crystal & symmetry & theory & reflectance at a wavelength of 450 nm [%] & reflectance at a wavelength of 550 nm [%] & reflectance at a wavelength of 633 nm [%] & reflectance at a wavelength of 650 nm [%] \\
\hline
Mg5Pt4Ga & P4/mmm & r²SCAN & 68 & 77 & 79 & 79 \\
Sr$_2$BiF$_2$ & I4/mmm, no. 139 & r²SCAN & 7 & 62 & 66 & 67 \\
FeNi$_5$Pt$_2$ & I4/mmm, no. 139 & r²SCAN & 65 & 70 & 71 & 71 \\
BaAg$_4$Ga$_2$ & Cmmm, no. 65 & r²SCAN & 59 & 60 & 58 & 58 \\
Mg$_{10}$Ag$_3$Au$_3$ & P$\bar{6}$2m, no. 189 & r²SCAN & 81 & 82 & 83 & 83 \\
Ti$_8$ON$_4$ & P$\bar{4}$m2, no. 115 & r²SCAN & 52 & 55 & 57 & 58 \\
La$_4$PdAu$_3$ & Pmm2, no. 25 & r²SCAN & 40 & 53 & 59 & 60 \\
Hf2MoIr & P4/mmm & r²SCAN & 47 & 51 & 57 & 59 \\
YMgGa$_4$ & Immm, no. 71 & r²SCAN & 63 & 63 & 63 & 62 \\
TiW$_3$ & Immm, no. 71 & r²SCAN & 54 & 56 & 59 & 60 \\
HfZrRu$_2$ & Fm$\bar{3}$m, no. 225 & r²SCAN & 47 & 50 & 54 & 54 \\
B2 RhBe & - & r²SCAN & 36 & 59 & 76 & 78 \\
YPt2Ga2 & P4/nmm & r²SCAN & 45 & 53 & 59 & 60 \\
YCuSbO & P4/nmm, no. 129 & r²SCAN & 29 & 16 & 19 & 27 \\
LaMg$_4$Cu & Pmma, no. 51 & r²SCAN & 66 & 69 & 69 & 69 \\
Mg4RhPd2 & Cmmm & r²SCAN & 55 & 63 & 66 & 67 \\